DFT results

Be4Si2O7(OH)2 (Cmc21) was studied in r2SCAN meta-GGA, where its square root of the per-axis mean-square displacement (MSD) of Be at 0 K equals 0.058 Å, its square root of the per-axis mean-square displacement (MSD) of H at 0 K equals 0.139 Å, its square root of the per-axis mean-square displacement (MSD) of Si at 0 K equals 0.039 Å and its square root of the per-axis mean-square displacement (MSD) of O at 0 K equals 0.054 Å. Within r²SCAN+rVV10, Ca2ZnBiAs (P21/m) is found to have a phonon cutoff frequency of 287 cm-1, a highest LO phonon frequency at Γ of 287 cm-1, a ⟨ωph⟩ of 132 cm-1, a Debye characteristic temperature from the first moment of the phonon spectrum of 254 K, a largest gap in the phonon spectrum of 39 cm-1 and a phonon zero-point energy EZP of 24.6 meV per atom.